DFT results

RPBE predicts that rhombohedral LiPd2Ag2 (space group R-3m) (compare: mixture) has a band gap in RPBE of 0.00 eV.

RPBE gives Ba2Ag3Ge5 (space group P-4m2) (compare: unasked) a band gap in RPBE of 0.00 eV.

RPBE predicts that BaSi2 (space group P6/mmm) (compare: structure) has a band gap in RPBE of 0.00 eV. As measured, BaSi2 (Pnma) has a band gap of 1.3 eV.

RPBE gives trigonal Th3C2As (space group P-3m1) (compare: mixture) a band gap in RPBE of 0.00 eV.